Computed values

r2SCAN-D4//ωB97X-D3(BJ) gives the gas-phase ligand-exchange reaction TiBr₄ + Si₂H₆ → TiHBr₃ + SiH₃SiH₂Br (remark: not checked against measurements) a 298 K activation enthalpy for the singlet channel measured from the separated-reactant asymptote of 114.0 kJ/mol. DFT (r2SCAN) predicts that an O atom (of a hydroxyl; neighbours Ga at 1.90 Å (which has 4 O), In at 2.30 Å (6 O); H at 0.971 Å; 0.97 Å from the defect) at interstitial H (charge -1; as a hydroxyl; nearest metals Ga at 2.4 Å, In at 2.6 Å, In at 2.6 Å, Zn at 3.0 Å and Ga at 3.2 Å) in melt-quenched amorphous InGaZnO₄ (quench rate 270 K/ps) (remark: not checked against measurements; a learned potential made the glass; it may ionize in a larger cell; metals trap two of the electrons, and in HSE06 such forms are almost never as stable as charge +1; includes a lasting rearrangement of the glass; without the cell's charged background, about 0.2 eV higher per unit of positive charge; with the core hole its sign may differ) has an initial-state O 1s core-level binding energy shift relative to the O average in the defect-free film of 1.06 eV and an initial-state O 1s core-level shift (CLS) from the same atom's binding energy in the pristine structure of 1.30 eV. r2SCAN ΔSCF on r2SCAN+rVV10 geometries predicts that a Hf atom (in C12H33HfN4; bonded to 4 N, and to O of the surface) of reacted Hf(NEtMe)4 (turned into C12H33HfN4 (with H from the slab, on O)) on a-Al₂O₃ functionalized with OH at 7.2 groups/nm² (adsorption density 0.45 nm⁻²) (remark: its lab check passed, but had no case like this; one small patch, and a learned potential made the glass; the surface is metastable, as it has a lower form; its calibration, in a metal, may not carry over; other products may be lower; less sure for a transition metal in a compound) has an EB(Hf 4f7/2) (adsorbate-free surface E_vac = 0, calibrated to one experimental line) of 20.76 eV. transition-state theory on optB88-vdW//r2SCAN+rVV10 gives the reaction Ru(tmm)(CO)3 → C7H5O3Ru* + H* (by C-H scission; Ru(tmm)(CO)3 = tricarbonyl(trimethylenemethane)ruthenium) at a full inhibitor layer of (dimethylamino)trimethylsilane (bound by SiMe3(NMe2) → SiC5H14N* + ½ H2; 1.9 per nm²) on bare Ru(0001) (1.57 nm² cell, gas at 10 Pa) (remark: not checked against measurements; from a constrained structure, not a true saddle; the inhibitors move aside, over an unknown barrier; the rate leaves out the wait in a deeper state, so may be far too fast; the top may be a constrained point on the way into the layer; with estimated vibrations) a log10 of the rate constant from the adsorbed state in s⁻¹ at 250 °C of 1.0. RPBE//rev-vdW-DF2 predicts that the reaction ZnCl2* → ZnCl* + Cl* on Ir(111) (remark: the top lies below the separated reactants or products) has an intrinsic activation energy of the surface step, from the adsorbed reactant of -0.13 eV and a saddle-point energy with respect to the gaseous reactant of -0.70 eV. hybrid DFT (HSE06) gives a Mg(In)-F(O) pair in bixbyite indium oxide (charge +1, spin 1/2, on the In site with 6 O at a mean 2.18 Å, about C1 symmetry, nucleus: In with 5 O at 2.08 to 2.19 Å, 2.57 Å from the atom with the most spin) (remark: the isotropic part lacks core polarization) a ¹¹⁵In isotropic hyperfine constant of -225 MHz and a ¹¹⁵In dipolar hyperfine coupling T (A∥ = A_iso + 2T) of 1.21 MHz. ωB97M-V/C-PCM//B3LYP-D4 gives the aqueous cleavage of the Sn-O bond of Sn(CH3)(OH)2-OSn(OH)2CH3 (a cluster model of a tin-oxo resist) by water (helped by NH3) (with 3 extra water molecules treated explicitly, 1 mol L⁻¹ etchant, via hydrolysis) (remark: this method missed its lab check; the change with temperature is unreliable; rough, as its top isn't a saddle; the metal has fewer neighbors than in many solids, so may react far more easily than its film; the metal may hold too few waters; ωB97M-V's barriers on metals are below measured ones; forms with a further bridge, which can be much lower, were left out) a log10 k (Eyring, per bond, k in s⁻¹, 80 °C, 1 M etchant) of 8.6. PBEsol on r2SCAN geometries predicts that vacancy-mediated cobalt diffusion in dimolybdenum carbide (Mo₂C) (Pbcn) (on the Mo site, paired with a V_Mo, axes a < c < b) (remark: not checked against measurements) has a binding energy of the solute–vacancy pair (positive values mean binding) of 0.43 eV.